Simulation summary

TiAu$_{8}$ (I4/mmm) by r2SCAN => net magnetic moment 0.00 μB per atom
Nb$_{2}$SeO$_{6}$ (P1) by r2SCAN+rVV10 => formation energy -2.38 eV per atom
IrSi (P2$_{1}$3) by r2SCAN => density 13.81 g/cm³, energy above competing phases 131 meV/atom, cohesive energy 6.50 eV/atom, states at Fermi level 0.07 per eV per atom [experiment: IrSi (MnP type, Pnma): density = 13.067 g/cm³ (X-ray density)]
Cu$_{3}$SnO$_{5}$ (P1) by r2SCAN+rVV10 => density 6.73 g/cm³, energy above competing phases 37 meV/atom, cohesive energy 4.49 eV/atom
Mn2Pd6B (P4/mmm) by r2SCAN => largest atomic moment 4.34 μB, magnetisation 0.84 T, size of the spin polarisation at Fermi level 52 %, lead of parallel spins over the best other order 29 meV per magnetic atom
FeCo2Pd2 (I4/mmm) by r2SCAN => formation energy -0.02 eV per atom
CrFe$_{2}$P$_{3}$(031) slab (Pnma) by r2SCAN => work function 5.24 eV
Ti$_{3}$AlN (Cmcm) by r2SCAN => net magnetic moment 0.00 μB per atom
MoGa$_{2}$Si (P4/mmm) by r2SCAN => computed band gap 0.00 eV
CsAgI$_{2}$(111) slab (C2/c) by r2SCAN => surface energy 0.10 J/m²
Gd$_{2}$NbO$_{5}$ (C2/m) by r2SCAN => volume 14.1 Å³ per atom
Cr$_{4}$HfTe$_{5}$ (P-6m2) by r2SCAN => formation energy -0.43 eV per atom
Na$_{2}$NiCoO$_{4}$(10-1) slab (P2/m) by r2SCAN => surface energy 0.76 J/m²
BiGeSbO$_{6}$ (P312) by HSE06 => computed least direct gap 4.18 eV
Zn3O2Se (P1) by r2SCAN+rVV10 => density 5.57 g/cm³, energy above competing phases 56 meV/atom, cohesive energy 3.57 eV/atom
Hf$_{3}$IrC$_{2}$(10-10) slab (P6$_{3}$/mmc) by r2SCAN => surface energy 1.90 J/m²
HfMoO$_{5}$ (Pnma) by r2SCAN+rVV10 => computed least direct gap 2.92 eV
Au$_{3}$SbSe$_{4}$ (P-1) by r2SCAN+rVV10 => density 8.71 g/cm³, energy above competing phases 19 meV/atom, cohesive energy 3.26 eV/atom
ZnRh$_{2}$SiS$_{6}$ (Cm) by r2SCAN+rVV10 => formation energy -0.73 eV per atom
Tl$_{2}$Hg$_{3}$Cd$_{5}$Te$_{9}$ (Cm) by r2SCAN+rVV10 => volume 34.3 Å³ per atom
Mo3Si4N9 (P-6m2) by r2SCAN => density 5.25 g/cm³, energy above competing phases 16 meV/atom, cohesive energy 5.92 eV/atom, states at Fermi level 0.07 per eV per atom
LiSc2O3 (Cmcm) by r2SCAN => computed band gap 0.00 eV
Mn$_{3}$FeGe$_{3}$ (P4/nmm) by r2SCAN => volume 15.0 Å³ per atom
BiCu$_{3}$O$_{4}$ (P2$_{1}$/c) by r2SCAN+rVV10 => density 7.62 g/cm³, energy above competing phases 93 meV/atom, cohesive energy 4.13 eV/atom
WIr3Si4 (P21/m) by r2SCAN => density 12.40 g/cm³, cohesive energy 6.55 eV/atom, states at Fermi level 0.364 per eV per atom
NaBa$_{3}$Sc$_{2}$InAs$_{2}$O$_{5}$(101) slab (I-4m2) by r2SCAN (remark: may be polar) => surface energy 0.83 J/m²
Zr$_{4}$Sb$_{2}$O$_{13}$ (C2/c) by r2SCAN => formation energy -2.87 eV per atom
HfTaMoSe$_{6}$ (P-1) by r2SCAN+rVV10 => volume 23.1 Å³ per atom
wurtzite MnO by HSE06 => largest atomic moment 4.02 μB, magnetisation 0.00 T, lead of parallel spins over the best other order -167 meV per magnetic atom [experiment: MnO (Fm-3m): ordered moment = 4.79 μB (for Mn)]
R-MnO$_{2}$ by r2SCAN => density 4.88 g/cm³, energy above competing phases 10 meV/atom, cohesive energy 4.97 eV/atom [experiment: density = 4.83 g/cm³ (ramsdellite, measured specific gravity); MnO2 (tetragonal, P42/mnm): cohesive energy = 4.4716 eV per atom (0 K)]
AuIrO$_{4}$ (C2/m) by r2SCAN+rVV10 => volume 12.9 Å³ per atom
InGaGe$_{2}$Te (Imma) by r2SCAN+rVV10 => energy above competing phases 55 meV/atom, states at Fermi level 0.05 per eV per atom